Computed values

rev-vdW-DF2 gives CaMgP2Te3Se3 (#1) an alloy formation enthalpy from the R3 parent compounds CaMgP2Se6 and CaMgP2Te6 of 7.868 meV/atom.